## oxygen vacancy near the a-HfO2/a-SiO2 interface, at a depth of 2.7 Å in amorphous HfO2 from interface 1, 3-fold coordinated by Hf
TASK results
remark: one site in one model; not converged with the cell's size; the same calculation in HSE06 missed its lab check
trap energy E_T − E_V for the +1/0 transition, with respect to the a-HfO2 valence band: 3.73 eV